Calculated properties

Zn4TeSe3 (R3m); r²SCAN+rVV10; incompressibility 63 GPa
CaReO$_4$Cl·2H$_2$O (Cmcm); r²SCAN; incompressibility 38 GPa